bare W(110) surface, reaction W(CO)5* → W(CO)4* + CO* (further dissociation; following W(CO)6 → W(CO)5* + CO*; the grafted W is bonded to four W of the surface), 1.13 nm² slab cell by r²SCAN+rVV10 => ΔE$_{ZPE}$ for the forward barrier, measured from the beginning of the path 0.00 eV, ZPE contribution to the reaction energy ΔE 0.01 eV
In adatom on single-layer 1T-SnS$_2$ by r²SCAN+rVV10 (remark: may depend on the cell and k-mesh) => d$_{min}$(adatom–S) at the saddle point of the lowest-energy hopping path 2.83 Å, elevation above the unadsorbed surface's outermost atom at the activated state of the easiest hop 2.14 Å, Bader charge at the transition state of the lowest-barrier hop 0.71 e, abs(μ$_{spin}$) on the adatom (Hirshfeld, easiest-hop saddle) 0.00 Bohr magnetons
wurtzite AlN in P63mc, Ca on Al's site next to Ge on Al's site, charge +1, spin 1/2, about C1 symmetry, nucleus: N with 4 Al at 1.86 to 1.91 Å, 2.79 Å from the atom with the most spin by HSE06 => p contribution to the site's PAW-sphere spin magnetisation 0.041 electrons
4H-SiC, ($\mathrm{Sc_{Si}}$–$\mathrm{Mg_{Si}}$) defect complex, 4H host, +1 charge state, spin-2 center at hexagonal and quasi-cubic Si sites, symmetry close to Cs by PBEsol on HSE06 geometries (remark: the ground state is unsure; not a gapped ground state in this method) => sum of C atomic spin populations 3.47 electrons, sum of Mg atomic spin populations 0.13 electrons, sum of Sc atomic spin populations 0.14 electrons, sum of Si atomic spin populations 0.27 electrons
the reaction Ru(CH2CHCHCH2)(PhEt)(g) + 4 CH3CH2OH(g) → Ru(s) + 4 CH3CHO(g) + 6 C2H4(g), PhEt: ethylbenzene by optB88-vdW//rev-vdW-DF2 (remark: this method missed its lab check, putting depositions too far uphill) => electronic contribution to the reaction energy 4.22 eV, reaction Gibbs energy at 200 °C with all gaseous species at partial pressures of 1 bar -0.59 eV, reaction Gibbs energy at 300 °C with all gaseous species at partial pressures of 1 bar -1.45 eV, reaction Gibbs energy at 400 °C with all gaseous species at partial pressures of 1 bar -2.31 eV
ferroelectric Pca2_1 Hf$_{0.5}$Zr$_{0.5}$O$_2$(111) film sandwiched between Ru(0001) electrodes under short-circuit conditions, 6 cation planes thick, ordered alloy, hcp Ru strained to fit the film, abrupt single-domain model, polarization counted from cubic fluorite, with Al in place of the metal of the electrode's first plane at its top interface by LDA on r²SCAN+rVV10 geometries (remark: not checked against measurements; such voltages were far off in lab checks, mostly with the wrong sign) => built-in bias from the top-minus-bottom electron barrier difference at zero electric displacement -0.52 V
the aqueous cleavage of the Si-N bond of SiF3-N(CH3)2 (a cluster model of SiCN) by HF2⁻, 3 further explicit waters, etchant at 1 mol/L, associative path by LC-ωPBE-D3(BJ)/SMD//B3LYP-D4 (remark: this method missed its lab check; ωB97M-V's Si-N barriers are far below those from measured etch rates) => free energy of activation ΔG$_{act}$ (25 °C, max. rise from reactants or any prior minimum) 63.5 kJ mol⁻¹, log10 of the Eyring rate constant per bond (s⁻¹) at 25 °C and 1 M etchant 1.7
tetragonal SrTiO3 in I4/mcm, Ag on Ti's site, charge 0, spin 1/2, about C1 symmetry, nucleus: O with 1 Ti at 1.96 Å, 1 Ag at 1.99 Å and 3 Sr at 2.62 to 2.82 Å, 1.99 Å from the atom with the most spin by r²SCAN on HSE06 geometries (remark: this charge is never the stable one; some of the distortion may be the host's own; in a test radical the isotropic part was over 25% off the all-electron value) => ¹⁷O isotropic hyperfine coupling constant -17.2 MHz, electron–nuclear dipolar coupling constant T for ¹⁷O (A∥ = A$_{iso}$ + 2T) -5.95 MHz
an extra Ge atom in amorphous Ta2O5, mean over cells' lowest sites by HSE06 on r²SCAN geometries (remark: not checked against measurements; a learned potential made the glass) => ε(2+/0) − E$_v$ 4.05 eV
zinc blende AlN co-doped with 4.17% Ga and 4.17% Lu on the cation sites, cell and ions relaxed to zero stress, single Al$_{44}$Ga$_2$Lu$_2$N$_{48}$ SQS cell by r²SCAN+rVV10 => Bader charge of Al (average) 2.49 e, Bader charge of Lu (average) 1.91 e, Bader charge of Ga (average) 1.62 e, Bader charge of N (average) -2.43 e
Ge_Si in the vicinity of the SiO$_2$/Si$_3$N$_4$ heterointerface, site in the amorphous SiO$_2$ film, 0.9 Å off interface 2, bonds to 1 nitrogen and 3 oxygen by HSE06 (remark: one site in one model) => total spin magnetisation in charge state -1 1 Bohr magnetons, shortest bond length of the Ge atom, to O, charge state -1 1.810 Å, IAO-based partial atomic charge on Ge at total charge -1 1.14 e, maximum Hirshfeld spin moment on a single atom (Ge), charge state -1 0.52 Bohr magnetons
dissociation of adsorbed EtCp into cyclo[C(CH$_2$CH$_2$)CHCHCHCH]* and H* on the Ir(100) surface by harmonic transition-state theory on optB88-vdW//rev-vdW-DF2 (remark: the same calculation in rev-vdW-DF2 missed its lab check on barriers) => log10 k$_{fwd}$ (s⁻¹) at 200 °C 7.4, log10 k$_{fwd}$ (s⁻¹) at 300 °C 8.2, log10 k$_{fwd}$ (s⁻¹) at 400 °C 8.8, log10 k$_b$ (s⁻¹ per site, unit coverages) at 300 °C 4.8
amorphous Ga-Zn-O with Ga:Zn = 5:1, O atom (neighbours Ga at 1.90 Å (which has 3 O), Ga at 1.92 Å (4 O), Ga at 1.95 Å (5 O); 6.61 Å from the defect) at an O vacancy (charge +1; the missing O was bonded to 4 Ga; nearest metals Ga at 1.8 Å, Ga at 2.0 Å, Ga at 2.2 Å, Ga at 2.4 Å and Ga at 3.0 Å) by LAK on r²SCAN geometries (remark: a learned potential made the glass; this form is never the stable one in HSE06) => atomic s spin population ρ$_s$ in the PAW sphere 0.010 electrons, p spin population ρ$_p$ inside the atom's PAW sphere 0.062 electrons
amorphous In-Ga oxide (In:Ga = 3:1), In atom (bonded to 6 O at 2.09 to 2.31 Å), defect-free, quenched sample 6 by HSE06 on r²SCAN geometries (remark: such values missed their lab check, which had only other elements; a learned potential made the glass) => ¹¹⁵In NQCC (C_Q) 227 MHz
cubic AlAs, ($\mathrm{Va_{Al}}$–$\mathrm{O_{As}}$) defect complex, lowest-energy configuration for each charge state by DD-r²SCAN (remark: not checked against measurements) => relaxation volume ΔV$_{rel}$ of the -1 charge state, Fermi energy at the valence band edge -31.8 Å³, relaxation volume for q = -1, E$_F$ at the CBM -28.8 Å³, lowest (most negative or least positive) strain derivative of the formation energy among defect orientations, (001) biaxial tension, charge state -1, Fermi level at the valence band maximum 130 meV/%, maximum dE_f/dε over defect orientations for biaxial tensile strain in the (001) plane, q = -1, E$_F$ at the VBM 179 meV/%, dE_f/dε for uniaxial stress ∥ [110] (ε > 0 in tension, q = -1, E$_F$ = E$_{VBM}$, min. over orientations) 35 meV/%, max ∂E$_{form}$/∂ε for [110] uniaxial stress, tension positive, maximum taken over orientations, charge state q = -1, ε$_F$ = VBM 141 meV/%
a-Hf$_2$Si$_2$O$_5$N$_2$, reaction Si-N + HCl → Si-Cl + H-N of one molecule with one Si-N bond, one typical 1.72 Å Si–N bond, bonded neighbours: 2 O and 2 N for the target Si, 3 Si for the outgoing N, whose back-bonds lie at 109° and 128° to the bond by rev-vdW-DF2 on r²SCAN+rVV10 geometries (remark: barely checked against measurements; a learned potential made the glass; other bonds change too; probably about 0.2 eV too low, to judge by coupled cluster on molecules; the search is unsure in glasses with a metal; the attacked bond doesn't fully break) => ΔE‡ (relative to the separated gas molecule and glass) 2.11 eV
bare Co(0001) surface, C atom (bonded to 3 H and C) of intact adsorbed butanal, adsorption density 1.19 nm⁻² by r²SCAN on r²SCAN+rVV10 geometries => Bader atomic charge q(C) in the electronic ground state 0.00 e
α-Al2O3 in R-3c, Be on Al's site, charge +2, spin 3/2, about C3 symmetry, nucleus: Al with 6 O at 1.83 to 2.00 Å, 1.9 Å from the atom with the most spin, mean of 3 alike by HSE06 => ²⁷Al C$_Q$ -2.60 MHz, electric field gradient asymmetry parameter 0.05, net unpaired spin inside the atomic Voronoi polyhedron -0.008 electrons, s contribution to the site's PAW-sphere spin magnetisation -0.003 electrons, p contribution to the site's PAW-sphere spin magnetisation -0.005 electrons, d-orbital spin population in the atom's PAW sphere -0.001 electrons
Cl/Si(100) at a coverage of 10.2 atoms/nm² (starting from the clean p(2×2) buckled-dimer surface), one impact of a neutral 15 eV Ar atom, 0° incidence, targeted 0.1 Å from the highest atom, which is Cl, passing 0.10 Å from Cl 1.0 Å over the top and 1.68 Å from Si level with the top, 0 K slab by r²SCAN+rVV10 on r²SCAN geometries (remark: not checked against measurements; one trajectory, not a mean) => permanent energy change of the relaxed substrate and any sputtered or scattered species at rest, referenced to the unbombarded substrate and free projectile 3.64 eV
α-cristobalite SiO$_2$(101) surface with 4.9 single silanol groups per nm², band of the O-H stretch of weakly hydrogen-bonded OH bonded to Si (the higher in wavenumber of 2 such; 3 modes per cell) at the reacting site before the step O-H* + SiMe3Cl → O-SiMe2Cl* + CH4, lateral cell size 1.6 nm² by PBEsol (remark: not checked against measurements; rough, from few k-points) => absolute IR intensity A per cell (E ∥ surface, both directions summed) 1200 km/mol
ferroelectric Pca2_1 Hf$_{0.5}$Zr$_{0.5}$O$_2$(001) film sandwiched between W(110) electrodes under short-circuit conditions, 8 cation monolayers, chemically ordered alloy, epitaxially strained bcc W, ideal abrupt monodomain, nonpolar reference cubic fluorite, Mo substituted for the electrode metal in the plane next to the film at the top interface, P pointing into the top interface by RPBE on r²SCAN+rVV10 geometries (remark: not checked against measurements) => out-of-plane electric field in the film (negative when opposite to the polarization) 0.6 MV/cm
monoclinic ZrO$_2$, $\mathrm{C_{i}}$ defect, μ$_{tot}$(q = -3) = 1 μB, μ$_{tot}$(q = -4) = 0 μB, q = -4 in a metastable atomic configuration by HISS (remark: one charge is never the lowest (negative U); the same atoms are lower as another defect; such values missed their lab check) => E$_{rel}$ (q = -3, from the q = -4 geometry) 1.60 eV, Huang-Rhys parameter for charge state -3, from the relaxed geometry of charge state -4 61, effective mode energy in charge state -3, one-dimensional -3/-4 configuration coordinate 23 meV, E$_{rel}$ (q = -4, from the q = -3 geometry) 1.27 eV, Huang-Rhys parameter for charge state -4, from the relaxed geometry of charge state -3 51, effective mode energy in charge state -4, one-dimensional -3/-4 configuration coordinate 21 meV
gaseous BMe3(thf)⁺, doublet, cation of: trimethyl(tetrahydrofuran)boron by ωB97X-D3(BJ) => widest C–B–O angle 115 degrees
amorphous HfOF$_2$, reaction Hf* + 4 F* + 3 Ga(NMe2)3(g) → Hf vacancy + HfF(NMe2)3(g) + 3 GaF(NMe2)2(g) at a top Hf atom (originally bonded to 6 F), lateral cell area of 1.39 nm² by rev-vdW-DF2//r²SCAN+rVV10 (remark: r2SCAN+rVV10 missed its lab check on which materials etch; one site of one small amorphous model) => overall ΔE per removed atom 3.48 eV